| crystal | system | theory | remark | transition level above valence band of In0.5Ga0.5As (+5/+4) [eV] | transition level above valence band of In0.5Ga0.5As (+5/+3) [eV] | transition level above valence band of In0.5Ga0.5As (+4/+3) [eV] | transition level above valence band of In0.5Ga0.5As (+3/+1) [eV] | transition level above valence band of In0.5Ga0.5As (+2/+1) [eV] |
|---|---|---|---|---|---|---|---|---|
| missing arsenic atom with 2 added hydrogen atoms near the interface of Al2O3 with the cation-terminated In0.5Ga0.5As(001) substrate | d = 2.0 Å into In0.5Ga0.5As, measured from interface 1 (Al2O3 on the upper, cation-terminated (001) face of In0.5Ga0.5As) | r2SCAN | one site in one model; one charge is only metastable; the passivant doesn't stay bonded at the defect; includes a wider rearrangement of the stack; its depth differs with its charge; the same calculation in HSE06 missed its lab check | -0.29 | -0.69 | -1.08 | -0.15 | -0.48 |